Calculated properties

| compound | space group | method | remark | energy of mixing from AlSiTe and AlSiSe in the R-3m structure [meV/atom] |
|---|---|---|---|---|
| Al4 Se1 Si4 Te3 | Pm | DFT-HSE06 | doubtful: it includes the strain energy of another functional's geometry | 4.486 |